We ran r2SCAN-L on Sc3Bi2 (R-3m) and found that its formation energy from the elements is -0.48 eV per atom.
When TiAl3-type Pt<sub>3</sub>V (-0.75% uniaxial strain parallel to [110]) is calculated with DFT-PBEsol, the frequency of the lowest Γ-point optical mode (negative values denote imaginary frequencies) is 114.8 cm^-1.
When orthorhombic ordered InP<sub>0.8</sub>Sb<sub>0.2</sub> (Imm2) is calculated with PET-MAD-S 1.6 (machine-learned potential), the atomic volume is 27.3 Å^3/atom.
When 1T-ZrTe2 (P-3m1) (+4.5% uniaxial strain along [1-100]) is calculated with rVV10 (remark: without LO-TO splitting), the highest Γ-point phonon frequency is 196 cm^-1.
When orthorhombic GaO<sub>4</sub>Ta (Cmmm) (ε = +3% along [010], all other strain components zero) is calculated with vdW-DF2, the elastic strain energy is 6.199 meV per atom and the σ<sub>uniaxial</sub> (tensile > 0) is 5.486 GPa.
When orthorhombic O<sub>4</sub>Sc<sub>2</sub>Sr (Ama2) (under biaxial strain of +1% in the (010) plane) is calculated with DFT-r2SCAN, the computed smallest direct gap is 4.146 eV.
We ran DFT-PBEsol on rhombohedral BaF<sub>6</sub>Ir (R-3m) (under biaxial strain of -0.75% in the (11-20) plane) (remark: without LO-TO splitting) and found that its highest Γ-point phonon frequency is 615 cm^-1.
When triclinic Ge<sub>3</sub>N<sub>4</sub>O<sub>2</sub>Si (P1) is calculated with DFT-r2SCAN, the formation energy from the elements is -0.91 eV per atom.
When monoclinic Be<sub>2</sub>S<sub>3</sub>TeZn<sub>2</sub> (Pm) is calculated with SevenNet-l3i5+D3(BJ) (machine-learned potential), the formation energy from the elements is -0.78 eV per atom.
When RbSrBiBr6 (P312) is calculated with DFT-PBEsol (remark: doubtful), the hole eff. mass (directional harmonic avg.) is 8.322 m_0.
We ran SevenNet-0 (machine-learned potential) on tetragonal Fe<sub>2</sub>PdPt (P4/mmm) and found that its frequency of the lowest Γ-point optical mode (negative values denote imaginary frequencies) is 77.50 cm^-1.
When tetragonal NbRuZn<sub>2</sub> (P4/mmm) is calculated with DFT-HSE06, the near-Fermi-level density of states (DOS, window half-width ≈ 0.2 eV) is 0.456 states/eV per atom and the average Fermi velocity is 6.445 10⁵ m/s.
When TaPd2Ni (P4/mmm) is calculated with DFT-r2SCAN, the atomic volume is 14.3 Å^3/atom.
We ran DFT-HSE06 on cubic Ba<sub>2</sub>IrO<sub>6</sub>Zn (Fm-3m) (remark: not the ground state) and found that its formation energy from the elements is -1.78 eV per atom.
When triclinic In<sub>2</sub>O<sub>11</sub>Si<sub>4</sub> (P-1) is calculated with rVV10, the modulus of rigidity (Hill average) is 25.32 GPa, the Hill Young's modulus E<sub>H</sub> is 67.33 GPa and the ν<sub>H</sub> is 0.330.
When SrPt3Ga2 (P6/mmm) is calculated with HSEsol+SOC, the frequency of the lowest Γ-point optical mode (negative values denote imaginary frequencies) is 52.51 cm^-1.
When Al2GeSi (Cm) is calculated with DFT-HSE06, the near-Fermi-level density of states (DOS, window half-width ≈ 0.2 eV) is 0.366 states/eV per atom.
When rhombohedral AlAs<sub>3</sub>Ga<sub>4</sub>Sb<sub>2</sub> (R3m) is calculated with HISS, the computed smallest direct gap is 0.747 eV and the hole eff. mass (directional harmonic avg.) is 0.173 m_0.
When tetragonal O<sub>4</sub>PbPt (I4<sub>1</sub>md) is calculated with r2SCAN+rVV10, the atomic volume is 12.3 Å^3/atom.
We ran DFT (LDA) on monoclinic Ba<sub>2</sub>O<sub>2</sub>Sb<sub>2</sub>Te<sub>3</sub> (C2/m) and found that its hole eff. mass (directional harmonic avg.) is 0.246 m_0.
When In3AlSbAs3 (Pm) is calculated with r2SCAN+SOC, the mixing energy relative to In<sub>3</sub>AlAs<sub>4</sub> and In<sub>3</sub>AlSb<sub>4</sub> in the Pmm2 structure is 16.70 meV per atom.
When trigonal Cl<sub>2</sub>SSr<sub>2</sub> (P-3m1) is calculated with PET-OMAD-S+D3(BJ) (machine-learned potential), the modulus of rigidity (Hill average) is 15.94 GPa, the Hill Young's modulus E<sub>H</sub> is 41.99 GPa, the C11 is 68.37 GPa, the C12 is 35.95 GPa, the C13 is 35.61 GPa and the C33 is 34.00 GPa.
When tetragonal BaGa<sub>2</sub>Te<sub>4</sub> (P4/nbm) is calculated with DFT-HSE06, the computed E<sub>g</sub> is 1.27 eV.
When tetragonal Mg<sub>3</sub>Pd<sub>4</sub>Zr (P4/mmm) is calculated with DFT-PBEsol, the atomic volume is 16.1 Å^3/atom.
When orthorhombic MnO<sub>3</sub>Sr<sub>2</sub> (Immm) (-1% uniaxial strain parallel to [010]) is calculated with MS1 (remark: doubtful: the cells may be in different spin or electronic states, so their differences needn't come from the stated change), the highest spin magnetic moment among all atomic sites is 2.790 μB.
We ran DFT-PBEsol on rhombohedral AlInO<sub>3</sub> (R3c) (remark: without LO-TO splitting) and found that its highest Γ-point phonon frequency is 675 cm^-1.
We ran DFT (LDA) on triclinic Cs<sub>3</sub>H<sub>4</sub>KO<sub>4</sub> (P1) (remark: doubtful) and found that its hole eff. mass (directional harmonic avg.) is 2.004 m_0.
When tetragonal GaLa<sub>3</sub>Zn<sub>2</sub> (P4/mmm) (under biaxial strain of +0.75% in the (100) plane) is calculated with BLYP, the computed E<sub>g</sub> is 0.00 eV.
We ran PET-OMAD-S (machine-learned potential) on SnPtS4 (Imma) and found that its modulus of rigidity (Hill average) is 26.32 GPa, its Hill Young's modulus E<sub>H</sub> is 65.29 GPa, its ν<sub>H</sub> is 0.240, its polycrystalline longitudinal elastic wave velocity v<sub>l</sub> is 3.709 km/s, its polycrystalline transverse sound velocity is 2.168 km/s and its Debye temperature from elastic wave velocities is 256.1 K.
We ran PBEsol+DMFT on orthorhombic Fe<sub>2</sub>NiPd (Cmmm) and found that its largest local d moment surviving at long times in the paramagnet is 2.460 μB and its highest instantaneous on-site magnetic moment of the d electrons is 2.716 μB.
We ran PET-OMat-S (machine-learned potential) on monoclinic Pb<sub>5</sub>SrTe<sub>6</sub> (C2/m) (remark: without LO-TO splitting) and found that its highest Γ-point phonon frequency is 115 cm^-1.
When orthorhombic CuRhRuTa (Pmmm) is calculated with DFT-HSE06, the computed E<sub>g</sub> is 0.00 eV.